Relaxed structures from a DFT study of W on Si's site at the C core of the basal 90° Shockley partial in SiC (P63mc)

They can include metastable forms and reference structures, such as a clean host or a free molecule. Learned potentials proposed many of the starting structures, and made any amorphous part.

The defect in the dipole's cell (C448Si447W, charge -2), relaxed in r2SCAN:
896
Lattice="19.5304 -20.1947 -1.4829 17.7455 20.1947 1.5496 0 0 12.3107" pbc="T T T"
Si 5.349 -2.244 -0.066
C 19.109 -17.969 0.006
Si 20.902 -17.345 0
C 15.695 -15.425 0.019
C 20.988 -15.45 0.014
Si 17.463 -14.804 0.019
Si 22.777 -14.824 0.015
C 17.503 -12.909 0.028
C 22.818 -12.918 0.031
Si 15.737 -12.282 0.03
Si 21.043 -12.284 0.031
Si 26.388 -12.304 0.045
C 10.43 -10.422 0.029
C 15.739 -10.4 0.038
C 21.054 -10.39 0.04
C 26.401 -10.389 0.048
Si 13.964 -9.787 0.037
Si 19.274 -9.76 0.041
Si 24.621 -9.738 0.045
C 8.65 -7.953 0.011
C 13.944 -7.908 0.047
C 19.252 -7.864 0.05
Si 10.423 -7.362 0.038
C 31.817 -5.314 0.045
Si 6.951 -4.831 -0.013
Si 28.183 -4.55 0.046
C 7.042 -2.943 -0.048
C 33.746 -2.811 0.031
C 28.173 -2.584 0.037
Si 31.973 -2.141 0.029
C 24.618 -7.825 0.05
C 29.974 -7.817 0.053
Si 15.699 -7.266 0.051
Si 21.024 -7.227 0.051
Si 26.402 -7.162 0.052
C 10.42 -5.508 0.053
C 15.649 -5.383 0.064
C 20.968 -5.338 0.06
C 26.386 -5.248 0.056
Si 12.162 -4.845 0.06
Si 17.396 -4.731 0.064
Si 22.74 -4.685 0.06
C 12.131 -2.975 0.08
C 17.28 -2.839 0.076
C 22.614 -2.797 0.068
Si 10.376 -2.479 0.056
Si 15.489 -2.227 0.09
Si 20.793 -2.184 0.07
Si 26.209 -2.05 0.068
C 10.357 -0.647 0.065
C 15.261 -0.34 0.109
C 20.555 -0.303 0.075
C 25.78 -0.223 0.108
Si 18.762 0.32 0.08
Si 24.022 0.36 0.082
Si 13.43 0.254 0.152
C 8.152 -0.469 1.427
Si 4.745 0.292 1.42
Si 18.246 -17.335 1.547
Si 7.773 -7.346 1.544
C 7.789 -5.484 1.533
C 4.442 -2.873 1.479
Si 7.89 -2.331 1.505
Si 2.715 -2.213 1.483
C 2.924 -0.317 1.453
C 29.665 -0.184 1.516
Si 36.687 0.332 1.549
Si 31.423 0.381 1.544
C 4.938 2.184 1.465
Si 6.773 2.771 1.47
C 6.82 4.681 1.505
Si 8.621 5.299 1.546
C 8.637 7.228 1.546
C 12.207 9.782 1.548
Si 10.43 10.45 1.541
C 15.803 12.31 1.539
C 21.106 12.286 1.543
Si 17.587 12.933 1.538
Si 22.879 12.892 1.545
Si 12.243 12.984 1.536
C 17.649 14.824 1.526
C 22.922 14.774 1.53
Si 14.101 15.49 1.526
Si 19.439 15.453 1.522
C 19.561 17.349 1.501
Si 17.815 17.996 1.505
C 23.658 -15.468 1.552
C 18.334 -15.441 1.556
Si 14.832 -14.783 1.56
Si 20.112 -14.812 1.556
C 14.86 -12.897 1.567
C 20.155 -12.912 1.567
C 25.49 -12.938 1.579
Si 13.091 -12.281 1.567
Si 18.384 -12.285 1.569
Si 23.713 -12.288 1.573
C 13.089 -10.411 1.574
C 18.391 -10.395 1.578
C 23.727 -10.384 1.581
Si 11.313 -9.815 1.57
Si 16.615 -9.769 1.579
Si 21.944 -9.75 1.581
Si 27.292 -9.735 1.589
C 11.303 -7.95 1.577
C 16.59 -7.879 1.589
C 21.929 -7.849 1.588
C 27.298 -7.811 1.591
Si 13.057 -7.308 1.589
Si 18.354 -7.244 1.591
Si 23.709 -7.2 1.59
Si 29.081 -7.154 1.59
C 13.024 -5.436 1.609
C 18.296 -5.357 1.601
C 23.665 -5.307 1.597
C 29.096 -5.226 1.586
Si 9.548 -4.895 1.589
Si 14.758 -4.762 1.608
Si 20.056 -4.711 1.601
Si 25.447 -4.631 1.598
Si 30.928 -4.648 1.583
C 9.575 -3.036 1.62
C 14.656 -2.874 1.627
C 19.93 -2.821 1.609
C 31.009 -2.756 1.572
C 25.344 -2.743 1.607
Si 12.871 -2.278 1.645
Si 18.126 -2.202 1.615
Si 34.674 -2.183 1.566
Si 23.484 -2.146 1.607
Si 29.213 -2.021 1.565
C 17.908 -0.318 1.623
C 23.18 -0.277 1.618
C 34.895 -0.291 1.553
Si 16.099 0.303 1.641
Si 21.403 0.336 1.612
C 10.435 2.182 1.572
C 15.93 2.199 1.613
C 21.239 2.23 1.599
C 31.595 2.275 1.559
C 26.427 2.382 1.594
Si 12.309 2.768 1.605
Si 17.697 2.835 1.603
Si 22.987 2.869 1.596
Si 33.36 2.878 1.561
Si 28.165 3.002 1.565
C 12.226 4.67 1.579
C 17.61 4.725 1.585
C 22.918 4.759 1.584
C 28.18 4.863 1.57
Si 14.019 5.331 1.58
Si 19.379 5.363 1.582
Si 24.668 5.418 1.582
Si 29.947 5.439 1.571
C 13.989 7.239 1.565
C 19.338 7.258 1.57
C 24.642 7.295 1.575
C 29.956 7.315 1.577
Si 12.203 7.872 1.559
Si 17.559 7.879 1.567
Si 22.872 7.888 1.572
Si 28.179 7.91 1.576
C 17.551 9.771 1.555
C 22.858 9.765 1.563
Si 15.778 10.41 1.551
Si 21.093 10.397 1.556
Si 26.399 10.374 1.569
C 12.546 -0.426 1.71
W 10.288 0.191 1.697
Si 26.644 0.511 1.66
Si 7.326 0.211 2.915
C 7.004 -2.986 3.025
Si 5.317 -2.258 3.022
C 5.515 -0.357 2.978
Si 2.066 0.32 3.005
Si 28.8 0.53 3.043
C 7.638 2.117 3.029
C 2.242 2.213 3.019
Si 4.051 2.828 3.013
Si 5.928 5.34 3.047
C 16.903 17.363 3.048
C 19.109 -17.97 3.085
Si 20.9 -17.345 3.08
C 15.695 -15.425 3.097
C 20.987 -15.45 3.092
Si 17.463 -14.804 3.097
Si 22.776 -14.823 3.095
C 17.503 -12.909 3.106
C 22.817 -12.917 3.109
Si 15.737 -12.282 3.107
Si 21.043 -12.284 3.108
Si 26.387 -12.303 3.125
C 10.429 -10.422 3.106
C 15.739 -10.4 3.115
C 21.054 -10.389 3.117
C 26.4 -10.389 3.126
Si 13.964 -9.787 3.115
Si 19.274 -9.76 3.118
Si 24.62 -9.738 3.122
C 8.648 -7.954 3.088
C 13.944 -7.908 3.126
C 19.252 -7.864 3.127
C 24.618 -7.825 3.128
C 29.975 -7.817 3.13
Si 10.419 -7.358 3.111
Si 15.699 -7.265 3.13
Si 21.024 -7.227 3.129
Si 26.402 -7.162 3.13
C 10.408 -5.502 3.128
C 15.647 -5.381 3.144
C 20.968 -5.338 3.137
C 31.817 -5.314 3.123
C 26.386 -5.248 3.134
Si 6.934 -4.853 3.061
Si 12.138 -4.823 3.148
Si 17.394 -4.729 3.142
Si 22.74 -4.685 3.137
Si 28.183 -4.55 3.124
C 22.614 -2.797 3.145
C 33.747 -2.811 3.109
C 28.174 -2.584 3.114
Si 20.793 -2.183 3.147
Si 31.973 -2.141 3.107
Si 26.21 -2.05 3.145
C 32.264 -0.261 3.086
Si 34.044 0.347 3.093
C 18.597 2.215 3.142
C 34.214 2.24 3.099
C 23.857 2.257 3.136
C 29.011 2.397 3.098
Si 15.008 2.81 3.146
Si 20.354 2.849 3.136
Si 25.573 2.948 3.132
Si 30.763 2.931 3.1
C 9.514 4.639 3.108
C 14.927 4.706 3.123
C 20.272 4.738 3.123
C 25.545 4.823 3.121
C 30.816 4.814 3.108
Si 11.315 5.3 3.115
Si 16.706 5.351 3.12
Si 22.033 5.376 3.121
Si 27.302 5.452 3.111
C 11.308 7.222 3.099
C 16.668 7.251 3.107
C 21.995 7.266 3.111
C 27.295 7.32 3.113
Si 9.53 7.875 3.087
Si 14.884 7.874 3.103
Si 20.222 7.881 3.107
Si 25.521 7.903 3.112
C 9.538 9.795 3.08
C 14.882 9.773 3.091
C 20.209 9.767 3.096
C 25.512 9.769 3.107
Si 13.106 10.423 3.086
Si 18.44 10.403 3.092
Si 23.742 10.384 3.099
C 13.129 12.331 3.076
C 18.46 12.299 3.079
C 23.745 12.262 3.087
Si 14.921 12.948 3.076
Si 20.237 12.919 3.079
C 14.98 14.841 3.066
C 20.294 14.808 3.064
Si 22.075 15.425 3.061
Si 16.781 15.467 3.062
C 12.073 -2.938 3.186
C 17.273 -2.837 3.154
Si 10.307 -2.406 3.23
Si 15.477 -2.221 3.164
C 15.231 -0.335 3.182
C 20.554 -0.303 3.151
C 25.782 -0.223 3.185
Si 13.374 0.255 3.216
Si 18.761 0.321 3.155
Si 24.024 0.36 3.159
C 13.222 2.161 3.156
Si 9.491 2.715 3.153
C 9.739 -0.606 3.606
C 8.218 -0.583 4.291
Si 4.701 0.296 4.523
Si 18.245 -17.335 4.626
C 23.655 -15.464 4.634
C 18.333 -15.441 4.634
Si 14.832 -14.783 4.637
Si 20.111 -14.812 4.634
C 14.86 -12.897 4.645
C 20.154 -12.912 4.645
Si 13.091 -12.282 4.645
Si 18.384 -12.284 4.646
Si 11.313 -9.814 4.646
Si 7.766 -7.358 4.623
C 7.775 -5.503 4.612
C 4.428 -2.883 4.565
C 31.01 -2.756 4.65
Si 7.858 -2.411 4.565
Si 2.705 -2.216 4.568
Si 34.674 -2.183 4.645
Si 29.213 -2.021 4.642
C 2.898 -0.318 4.551
C 34.894 -0.291 4.633
C 29.665 -0.184 4.593
Si 36.686 0.332 4.63
Si 31.424 0.381 4.622
C 4.919 2.189 4.555
C 31.595 2.275 4.637
Si 6.752 2.784 4.563
Si 33.36 2.878 4.639
Si 28.165 3.002 4.642
C 6.811 4.69 4.591
C 28.18 4.863 4.647
Si 8.617 5.301 4.638
Si 29.947 5.439 4.648
C 8.635 7.229 4.627
C 13.99 7.24 4.643
C 19.338 7.258 4.647
Si 12.203 7.87 4.637
Si 17.559 7.879 4.644
Si 22.872 7.888 4.648
C 12.206 9.782 4.625
C 17.551 9.771 4.632
C 22.858 9.764 4.638
Si 15.778 10.409 4.628
Si 21.091 10.394 4.633
Si 26.399 10.374 4.645
Si 10.43 10.45 4.619
C 15.802 12.31 4.616
C 21.101 12.282 4.62
Si 17.586 12.932 4.615
Si 22.873 12.885 4.623
Si 12.243 12.984 4.613
C 17.648 14.824 4.603
C 22.909 14.762 4.607
Si 14.102 15.49 4.603
Si 19.437 15.452 4.6
C 19.558 17.349 4.579
Si 17.813 17.996 4.583
C 18.01 19.891 4.569
C 25.488 -12.936 4.66
Si 23.712 -12.287 4.652
C 13.089 -10.411 4.651
C 18.391 -10.395 4.655
C 23.727 -10.384 4.659
Si 16.615 -9.769 4.656
Si 21.943 -9.75 4.658
Si 27.292 -9.734 4.667
C 11.302 -7.948 4.65
C 16.591 -7.879 4.666
C 21.93 -7.848 4.666
C 27.298 -7.81 4.668
Si 13.055 -7.305 4.664
Si 18.354 -7.243 4.667
Si 23.709 -7.2 4.668
Si 29.081 -7.153 4.668
C 13.019 -5.43 4.681
C 18.296 -5.357 4.678
C 23.666 -5.307 4.674
C 29.096 -5.226 4.663
Si 9.538 -4.929 4.677
Si 14.753 -4.756 4.684
Si 20.056 -4.711 4.677
Si 25.448 -4.631 4.675
Si 30.928 -4.648 4.66
C 9.538 -3.103 4.737
C 14.646 -2.862 4.704
C 19.93 -2.821 4.685
C 25.344 -2.743 4.684
Si 12.86 -2.266 4.727
Si 18.125 -2.201 4.689
Si 23.485 -2.145 4.684
C 17.905 -0.316 4.695
C 23.182 -0.277 4.695
Si 16.093 0.306 4.707
Si 21.405 0.336 4.688
Si 26.644 0.511 4.739
C 10.493 2.092 4.699
C 15.928 2.201 4.686
C 21.24 2.231 4.676
C 26.427 2.382 4.672
Si 12.293 2.769 4.69
Si 17.696 2.835 4.677
Si 22.988 2.869 4.673
C 12.231 4.673 4.659
C 17.61 4.726 4.662
C 22.918 4.759 4.661
Si 14.018 5.332 4.658
Si 19.379 5.363 4.659
Si 24.668 5.418 4.659
C 24.642 7.295 4.652
C 29.955 7.315 4.654
Si 28.179 7.91 4.653
C 12.544 -0.383 4.796
Si 10.672 0.183 4.941
Si 7.461 0.196 5.889
C 5.595 -0.361 6.015
Si 6.931 -4.864 6.142
C 6.997 -2.996 6.11
Si 5.323 -2.258 6.093
Si 2.058 0.322 6.094
Si 28.799 0.53 6.12
C 7.673 2.105 6.076
C 2.237 2.215 6.103
Si 4.045 2.833 6.097
Si 5.925 5.344 6.129
C 14.98 14.841 6.144
C 20.289 14.804 6.143
Si 22.068 15.417 6.142
Si 16.78 15.466 6.141
C 16.903 17.362 6.127
C 19.107 -17.969 6.165
Si 20.898 -17.343 6.161
C 15.694 -15.425 6.174
C 20.985 -15.448 6.172
Si 17.463 -14.804 6.175
Si 22.774 -14.821 6.174
C 17.503 -12.909 6.184
C 22.816 -12.916 6.187
Si 15.737 -12.282 6.185
Si 21.042 -12.283 6.186
Si 26.388 -12.302 6.202
C 10.43 -10.423 6.183
C 15.738 -10.4 6.192
C 21.054 -10.389 6.195
C 26.401 -10.388 6.204
Si 13.964 -9.787 6.192
Si 19.274 -9.76 6.196
Si 24.62 -9.737 6.2
C 8.649 -7.958 6.166
C 13.944 -7.907 6.2
C 19.253 -7.864 6.204
C 24.618 -7.824 6.206
C 29.975 -7.816 6.208
Si 10.422 -7.367 6.191
Si 15.699 -7.264 6.205
Si 21.025 -7.227 6.206
Si 26.402 -7.161 6.208
C 10.414 -5.518 6.21
C 15.647 -5.379 6.218
C 20.969 -5.338 6.213
C 31.818 -5.314 6.201
C 26.386 -5.247 6.211
Si 12.139 -4.826 6.223
Si 17.395 -4.729 6.218
Si 22.74 -4.685 6.214
Si 28.183 -4.55 6.201
C 17.277 -2.837 6.229
C 22.616 -2.797 6.222
C 33.746 -2.812 6.187
C 28.173 -2.584 6.192
Si 15.483 -2.221 6.239
Si 20.795 -2.183 6.222
Si 31.973 -2.141 6.185
Si 26.21 -2.05 6.223
C 20.558 -0.302 6.225
C 32.264 -0.261 6.164
Si 18.767 0.322 6.226
Si 34.044 0.347 6.172
Si 24.023 0.36 6.237
C 13.239 2.171 6.234
C 18.599 2.216 6.216
C 34.213 2.239 6.177
C 23.856 2.257 6.214
C 29.01 2.397 6.175
Si 9.533 2.696 6.205
Si 15.017 2.818 6.222
Si 20.356 2.849 6.212
Si 25.573 2.948 6.21
Si 30.763 2.931 6.177
C 9.523 4.632 6.184
C 14.932 4.711 6.2
C 20.272 4.738 6.2
C 25.545 4.822 6.199
C 30.816 4.813 6.185
Si 11.317 5.302 6.192
Si 16.71 5.354 6.198
Si 22.033 5.376 6.198
Si 27.302 5.451 6.189
C 11.309 7.225 6.177
C 16.67 7.253 6.185
C 21.995 7.266 6.188
C 27.295 7.32 6.191
Si 9.531 7.877 6.166
Si 14.885 7.876 6.18
Si 20.222 7.881 6.185
Si 25.521 7.902 6.19
C 9.538 9.797 6.157
C 14.883 9.774 6.168
C 20.208 9.766 6.174
C 25.512 9.768 6.184
Si 13.106 10.423 6.163
Si 18.44 10.403 6.169
Si 23.739 10.379 6.177
C 13.129 12.331 6.154
C 18.458 12.298 6.157
C 23.739 12.254 6.165
Si 14.921 12.948 6.153
Si 20.235 12.916 6.157
C 12.078 -2.938 6.259
Si 10.312 -2.412 6.292
C 15.247 -0.335 6.256
C 25.782 -0.223 6.263
Si 13.42 0.276 6.296
C 9.88 -0.579 6.596
C 8.3 -0.561 7.308
C 4.437 -2.877 7.642
Si 7.89 -2.397 7.621
Si 2.713 -2.214 7.645
C 2.932 -0.317 7.619
Si 4.758 0.293 7.579
C 4.937 2.187 7.624
Si 6.775 2.77 7.623
Si 18.244 -17.333 7.704
C 23.658 -15.467 7.708
C 18.332 -15.44 7.712
Si 14.832 -14.784 7.715
Si 20.11 -14.811 7.712
C 14.86 -12.897 7.722
C 20.154 -12.911 7.723
C 25.489 -12.939 7.735
Si 13.091 -12.283 7.722
Si 18.384 -12.284 7.724
Si 23.713 -12.288 7.729
C 13.09 -10.413 7.728
C 18.391 -10.395 7.733
C 23.727 -10.384 7.737
Si 11.315 -9.819 7.724
Si 16.615 -9.769 7.733
Si 21.944 -9.75 7.736
Si 27.292 -9.733 7.745
C 11.306 -7.956 7.729
C 16.591 -7.879 7.742
C 21.929 -7.848 7.744
C 27.298 -7.809 7.746
Si 7.769 -7.359 7.701
Si 13.057 -7.308 7.74
Si 18.355 -7.244 7.744
Si 23.709 -7.2 7.745
Si 29.081 -7.153 7.746
C 7.782 -5.502 7.69
C 29.096 -5.225 7.741
Si 9.546 -4.929 7.749
Si 30.928 -4.648 7.738
C 31.009 -2.756 7.728
Si 34.673 -2.183 7.724
Si 29.213 -2.021 7.72
C 34.893 -0.291 7.713
C 29.664 -0.184 7.671
Si 36.684 0.333 7.711
Si 31.423 0.381 7.7
C 31.595 2.275 7.714
C 26.427 2.382 7.75
Si 33.359 2.878 7.717
Si 28.165 3.001 7.72
C 6.819 4.682 7.662
C 12.237 4.678 7.736
C 17.614 4.728 7.739
C 22.918 4.759 7.739
C 28.179 4.863 7.725
Si 8.624 5.299 7.707
Si 14.023 5.337 7.735
Si 19.382 5.364 7.737
Si 24.668 5.417 7.737
Si 29.947 5.438 7.726
C 8.636 7.229 7.703
C 13.992 7.244 7.721
C 19.339 7.258 7.725
C 24.642 7.295 7.73
C 29.956 7.314 7.732
Si 12.205 7.873 7.714
Si 17.561 7.88 7.721
Si 22.871 7.887 7.727
Si 28.18 7.909 7.73
C 12.207 9.784 7.703
C 17.551 9.771 7.71
C 22.857 9.762 7.717
Si 15.778 10.41 7.705
Si 21.09 10.393 7.712
Si 26.398 10.371 7.724
Si 10.431 10.452 7.696
C 15.802 12.31 7.694
C 21.099 12.28 7.699
Si 17.585 12.932 7.694
Si 22.871 12.88 7.701
Si 12.244 12.984 7.691
C 17.647 14.823 7.682
C 22.906 14.756 7.687
Si 14.102 15.49 7.681
Si 19.435 15.45 7.68
C 19.555 17.347 7.662
Si 17.811 17.996 7.665
C 18.005 19.891 7.655
C 13.024 -5.433 7.755
C 18.298 -5.358 7.753
C 23.665 -5.307 7.752
Si 14.757 -4.758 7.76
Si 20.058 -4.712 7.754
Si 25.447 -4.63 7.753
C 9.56 -3.098 7.803
C 14.658 -2.864 7.778
C 19.934 -2.821 7.761
C 25.344 -2.743 7.762
Si 12.877 -2.265 7.798
Si 18.133 -2.202 7.764
Si 23.484 -2.145 7.762
C 17.922 -0.317 7.766
C 23.18 -0.277 7.773
Si 16.124 0.308 7.775
Si 21.403 0.336 7.765
Si 26.642 0.511 7.817
C 10.513 2.09 7.773
C 15.939 2.204 7.761
C 21.239 2.23 7.754
Si 12.309 2.774 7.766
Si 17.703 2.838 7.754
Si 22.987 2.869 7.751
C 12.592 -0.376 7.867
Si 10.716 0.187 8
Si 7.519 0.207 8.97
C 5.639 -0.357 9.086
C 7.695 2.11 9.148
C 19.109 -17.968 9.24
Si 20.902 -17.344 9.235
C 20.987 -15.449 9.248
Si 22.776 -14.823 9.249
C 8.65 -7.957 9.245
Si 6.941 -4.851 9.217
C 7.022 -2.974 9.179
Si 5.342 -2.251 9.166
C 32.262 -0.261 9.242
Si 2.079 0.322 9.165
Si 34.042 0.347 9.25
Si 28.798 0.53 9.198
C 2.244 2.215 9.176
Si 4.055 2.829 9.168
Si 5.928 5.339 9.201
Si 9.531 7.881 9.24
C 9.538 9.799 9.234
C 14.883 9.775 9.246
Si 13.106 10.424 9.24
Si 18.44 10.403 9.248
C 13.129 12.332 9.232
C 18.459 12.299 9.235
C 23.74 12.255 9.243
Si 14.921 12.949 9.231
Si 20.236 12.916 9.235
C 14.98 14.841 9.222
C 20.291 14.806 9.221
Si 22.071 15.42 9.219
Si 16.78 15.467 9.22
C 16.902 17.362 9.207
C 15.694 -15.425 9.252
Si 17.463 -14.804 9.253
C 17.503 -12.909 9.261
C 22.817 -12.918 9.264
Si 15.737 -12.282 9.262
Si 21.043 -12.284 9.264
Si 26.387 -12.301 9.277
C 10.43 -10.423 9.262
C 15.739 -10.401 9.27
C 21.054 -10.389 9.273
C 26.4 -10.387 9.281
Si 13.965 -9.789 9.269
Si 19.274 -9.76 9.274
Si 24.62 -9.737 9.278
C 13.946 -7.91 9.276
C 19.252 -7.864 9.282
C 24.617 -7.824 9.283
C 29.975 -7.817 9.286
Si 10.425 -7.372 9.266
Si 15.7 -7.266 9.282
Si 21.025 -7.227 9.284
Si 26.402 -7.161 9.286
C 10.421 -5.525 9.28
C 15.652 -5.382 9.293
C 20.969 -5.338 9.292
C 31.817 -5.314 9.279
C 26.386 -5.247 9.289
Si 12.148 -4.833 9.297
Si 17.399 -4.731 9.295
Si 22.74 -4.685 9.293
Si 28.183 -4.549 9.279
C 12.098 -2.946 9.327
C 17.288 -2.839 9.303
C 22.615 -2.797 9.3
C 33.745 -2.812 9.265
C 28.173 -2.584 9.27
Si 15.502 -2.224 9.311
Si 20.794 -2.184 9.301
Si 31.972 -2.141 9.263
Si 26.209 -2.05 9.301
C 15.297 -0.336 9.318
C 20.556 -0.303 9.306
C 25.78 -0.223 9.341
Si 13.503 0.282 9.344
Si 18.764 0.321 9.308
Si 24.022 0.36 9.315
C 13.261 2.177 9.307
C 18.598 2.215 9.297
C 34.212 2.24 9.255
C 23.856 2.257 9.292
C 29.01 2.397 9.253
Si 9.554 2.708 9.264
Si 15.03 2.825 9.298
Si 20.355 2.849 9.292
Si 25.572 2.947 9.288
Si 30.762 2.931 9.255
C 9.529 4.64 9.256
C 14.939 4.716 9.278
C 20.272 4.738 9.278
C 25.545 4.823 9.277
C 30.816 4.813 9.263
Si 11.323 5.309 9.266
Si 16.714 5.357 9.275
Si 22.033 5.376 9.277
Si 27.302 5.451 9.266
C 11.311 7.229 9.254
C 16.672 7.255 9.262
C 21.995 7.266 9.267
C 27.295 7.32 9.268
Si 14.888 7.878 9.258
Si 20.222 7.881 9.263
Si 25.521 7.901 9.268
C 20.208 9.766 9.253
C 25.512 9.767 9.263
Si 23.74 10.379 9.255
Si 10.338 -2.416 9.352
C 9.941 -0.575 9.621
C 8.367 -0.548 10.409
C 4.45 -2.871 10.717
Si 7.917 -2.382 10.698
Si 2.722 -2.212 10.72
C 2.948 -0.316 10.693
C 29.663 -0.184 10.749
Si 4.782 0.294 10.654
C 4.944 2.187 10.697
Si 6.779 2.767 10.694
C 6.822 4.681 10.735
C 19.561 17.349 10.739
Si 17.815 17.996 10.742
C 18.017 19.892 10.728
Si 18.245 -17.334 10.781
C 23.66 -15.469 10.784
C 18.333 -15.441 10.789
Si 14.832 -14.783 10.793
Si 20.111 -14.811 10.789
C 14.86 -12.897 10.8
C 20.155 -12.912 10.8
C 25.491 -12.939 10.811
Si 13.091 -12.282 10.8
Si 18.384 -12.284 10.802
Si 23.713 -12.289 10.806
C 13.09 -10.412 10.806
C 18.391 -10.395 10.811
C 23.727 -10.385 10.814
Si 11.314 -9.816 10.804
Si 16.615 -9.769 10.811
Si 21.944 -9.75 10.814
Si 27.292 -9.734 10.822
C 11.305 -7.952 10.809
C 16.591 -7.88 10.82
C 21.929 -7.849 10.822
C 27.298 -7.81 10.824
Si 7.768 -7.355 10.779
Si 13.06 -7.312 10.816
Si 18.354 -7.244 10.823
Si 23.709 -7.2 10.823
Si 29.081 -7.153 10.824
C 7.781 -5.497 10.768
C 13.032 -5.442 10.828
C 18.297 -5.358 10.833
C 23.665 -5.307 10.83
C 29.095 -5.226 10.819
Si 9.549 -4.943 10.814
Si 14.765 -4.763 10.835
Si 20.057 -4.712 10.833
Si 25.447 -4.631 10.831
Si 30.927 -4.648 10.816
C 9.568 -3.123 10.845
C 14.679 -2.871 10.849
C 19.933 -2.822 10.841
C 31.009 -2.756 10.805
C 25.343 -2.743 10.84
Si 18.13 -2.203 10.846
Si 34.674 -2.183 10.8
Si 23.484 -2.146 10.84
Si 29.212 -2.021 10.798
C 34.895 -0.291 10.787
Si 21.402 0.336 10.845
Si 36.687 0.333 10.784
Si 31.422 0.381 10.778
C 10.543 2.108 10.823
C 15.934 2.2 10.845
C 21.239 2.23 10.832
C 31.595 2.275 10.792
C 26.427 2.382 10.828
Si 12.326 2.793 10.836
Si 17.7 2.836 10.835
Si 22.987 2.869 10.829
Si 33.359 2.878 10.795
Si 28.165 3.001 10.798
C 12.246 4.688 10.811
C 17.612 4.727 10.818
C 22.918 4.759 10.817
C 28.179 4.863 10.803
Si 8.621 5.311 10.772
Si 14.028 5.341 10.812
Si 19.381 5.363 10.816
Si 24.668 5.417 10.815
Si 29.947 5.439 10.804
C 8.635 7.236 10.776
C 13.994 7.246 10.798
C 19.339 7.258 10.804
C 24.642 7.295 10.808
C 29.956 7.314 10.81
Si 12.206 7.874 10.791
Si 17.561 7.88 10.8
Si 22.872 7.887 10.805
Si 28.18 7.909 10.809
C 12.208 9.784 10.781
C 17.551 9.772 10.789
C 22.857 9.763 10.796
Si 15.778 10.41 10.784
Si 21.092 10.394 10.79
Si 26.399 10.371 10.802
Si 10.43 10.452 10.774
C 15.802 12.311 10.773
C 21.103 12.283 10.776
Si 17.587 12.933 10.772
Si 22.875 12.885 10.778
Si 12.243 12.984 10.769
C 17.649 14.824 10.76
C 22.914 14.765 10.763
Si 14.101 15.49 10.759
Si 19.438 15.452 10.757
Si 12.908 -2.276 10.86
C 12.708 -0.379 10.878
C 17.915 -0.318 10.853
C 23.18 -0.277 10.851
Si 10.921 0.224 10.912
Si 16.112 0.305 10.868
Si 26.642 0.511 10.894
Si 7.559 0.206 12.122
C 5.647 -0.353 12.174
Si 2.074 0.322 12.234
C 7.695 2.12 12.224
Si 4.057 2.828 12.242
C 32.263 -0.261 12.319
Si 34.043 0.347 12.326
Si 28.798 0.53 12.277
C 2.245 2.215 12.251
C 34.213 2.24 12.332
C 29.01 2.397 12.331
Si 9.527 2.741 12.29
Si 30.762 2.931 12.333
C 9.523 4.657 12.316
C 30.816 4.813 12.341
Si 5.93 5.338 12.276
Si 11.321 5.31 12.34
Si 27.302 5.452 12.344
C 11.311 7.229 12.331
C 16.67 7.252 12.341
C 21.995 7.266 12.345
C 27.295 7.32 12.347
Si 9.531 7.878 12.318
Si 14.886 7.876 12.337
Si 20.222 7.881 12.341
Si 25.521 7.902 12.346
C 9.538 9.797 12.312
C 14.883 9.774 12.325
C 20.209 9.768 12.33
C 25.512 9.768 12.341
Si 13.106 10.423 12.319
Si 18.441 10.404 12.326
Si 23.74 10.381 12.333
C 13.129 12.332 12.31
C 18.461 12.3 12.313
C 23.741 12.257 12.321
Si 14.921 12.949 12.309
Si 20.239 12.919 12.312
C 14.98 14.841 12.299
C 20.297 14.809 12.298
Si 22.078 15.426 12.296
Si 16.781 15.467 12.296
C 16.903 17.363 12.282
C 13.237 2.161 12.394
C 18.597 2.215 12.376
C 23.856 2.257 12.37
Si 15.018 2.812 12.382
Si 20.354 2.848 12.37
Si 25.573 2.948 12.366
C 14.932 4.708 12.357
C 20.272 4.738 12.357
C 25.545 4.822 12.355
Si 16.71 5.352 12.354
Si 22.033 5.376 12.355
C 18.015 19.892 13.801
